DFT results

[DFT-r2SCAN] Sn substituted for Cu at the (211) twin boundary of θ-phase CuAl2, substituting for Cu 1.3 Å from the boundary plane, one solute atom per 0.74 nm² (remark: not checked against measurements; the solute has traded sites with a host atom; the solute relaxes over 1 Å off that site): bulk-to-segregation-site energy difference for the solute, substitutional in bulk CuAl2 as reference (negative = exothermic segregation) = -0.78 eV